Calculated properties

| compound | system | functional | remark | result |
|---|---|---|---|---|
| a 5-atom Nb cluster on graphene | lowest form found, unreacted with the surface | rev-vdW-DF2 | the same calculation in r2SCAN+rVV10 missed its lab check; the program warned about an electronic state | per-atom atomisation energy of the adsorbed cluster into gas-phase atoms, leaving the clean slab 4.77 eV |
| amorphous mixed oxide of indium, gallium and zinc in the atomic proportions 2:3:1 | Ga atom (with a share of the trapped electrons; neighbours O at 1.85, 1.85 and 1.94 Å; nearest metal In at 2.70 Å; 1.68 Å from the defect) at an O vacancy with one H 2.5 Å away (charge -1; as H on metal; the missing O was bonded to 2 In, 1 Ga and 1 Zn; the metals nearest to the vacant site are In at 1.6 Å, Ga at 1.7 Å, Zn at 2.3 Å, In at 2.6 Å and In at 3.5 Å) | HSE06 ΔSCF on r²SCAN geometries | not checked against measurements; a learned potential made the glass; metals trap two of the electrons, and in HSE06 such forms are almost never as stable as charge +1; without the cell's charged background, about 0.2 eV higher per unit of positive charge | ΔBE(Ga 2p) relative to the Ga mean in the defect-free film -0.87 eV |